First-principles data

At the LDA level, Ti2Rh2CoCuAl2 (P-4m2) shows a density of states within about 0.2 eV of the Fermi energy of 0.741 states/eV per atom, a spin polarization around the Fermi energy of 9.97 %, a Voigt–Reuss–Hill shear modulus of 62.35 GPa, an aggregate Young's modulus Y (VRH) of 169.7 GPa, an elastic stiffness c11 of 320.1 GPa and an elastic stiffness c12 of 107.0 GPa.
According to MN15-L, cubic NbNi2 (No. 227) has a density of states within about 0.2 eV of the Fermi energy of 1.711 states/eV per atom.
According to rev-vdW-DF2, VTaCTe2 (P3m1) has a density of states within about 0.2 eV of the Fermi energy of 0.386 states/eV per atom.
According to SCAN, trigonal PbS2Se2W (No. 156) (on the lattice of WSnS2Se2) has a density of states within about 0.2 eV of the Fermi energy of 0.307 states/eV per atom.